Calculated properties

compound & space group & system & functional & remark & substitutional energy [eV] \\
\hline
WCrCo2 & P4/mmm & Ta substituting for W, 1 in 8 & r²SCAN+SOC & - & -0.42 \\
In2CuAu3Sn3 & P3m1 & Zn substituting for In (4-fold site), 1 in 8 & MACE-MPA-0 (machine-learned potential) & - & 0.08 \\
IrMg₃O₆ & R3̄, No. 148 & platinum-for-iridium substitution (PtIr) (site 2 of 2), 1 in 4 & DFT-PBEsol & not the ground state; doubtful: two programs disagree under PBEsol & 1.10 \\
HgSr₂P₂ & Cmc2₁, No. 36 & arsenic-for-phosphorus substitution (AsP) (8-fold site), 1 in 12 & DFT-PBEsol & - & -0.09 \\
TaMo3Se8 & Pm & Bi substituting for Mo (site 3 of 3), 1 in 6 & DFT-HSE06 & doubtful: it includes the strain energy of another functional's geometry & 4.25 \\
Sn₂Pb₂MgS₅ & R3m, No. 160 & phosphorus-for-sulfur substitution (PS) (site 3 of 5), 1 in 15 & DFT-HSE06 & doubtful: it includes the strain energy of another functional's geometry & 1.78 \\
Cu3Au-type Pt₃Ti & - & lithium-for-platinum substitution (LiPt), 1 in 24 & DFT-PBEsol & - & 0.57 \\
hexagonal WSi₂ & P6₂22, No. 180 & lithium-for-tungsten substitution (LiW), 1 in 9 & DFT-r2SCAN & - & 1.35 \\